DFT results

| Formula | Symmetry | Method | Result |
|---|---|---|---|
| Gd2MgO4 | Pnma, #62 | r²SCAN, with HSE06's ε∞ | highest Γ-point phonon frequency including LO–TO splitting 703 cm⁻¹ |
| double perovskite Gd2O6TiZn | - | r²SCAN, with HSE06's ε∞ | highest Γ-point phonon frequency including LO–TO splitting 691 cm⁻¹; static birefringence Δn(0) 0.24 |
| BaBi3Fe3O12Ti | R3, #146 | r²SCAN+U, with HSE06's ε∞ | highest Γ-point phonon frequency including LO–TO splitting 772 cm⁻¹; inverse effective dielectric constant (1/ε_∞ − 1/ε_0) 0.1489 |
| CrO6SbZr | P4_2nm, #102 | r²SCAN+U, with HSE06's ε∞ | highest Γ-point phonon frequency including LO–TO splitting 793 cm⁻¹ |
| Mg3O4V | Pm-3m, #221 | r²SCAN+U, with HSE06's ε∞ | highest Γ-point phonon frequency including LO–TO splitting 706 cm⁻¹; largest principal refractive index 1.87 |
| CoO8V2Zn2 | Cmce, #64 | r²SCAN+U, with HSE06's ε∞ | highest Γ-point phonon frequency including LO–TO splitting 934 cm⁻¹; static birefringence Δn(0) 0.215 |
| Na4CoO3 | Cc | r²SCAN+U, with HSE06's ε∞ | highest Γ-point phonon frequency including LO–TO splitting 666 cm⁻¹ |
| Fe3Li4NiO16P4 | Pm, #6 | r²SCAN+U, with HSE06's ε∞ | highest Γ-point phonon frequency including LO–TO splitting 1171 cm⁻¹; static birefringence Δn(0) 0.133 |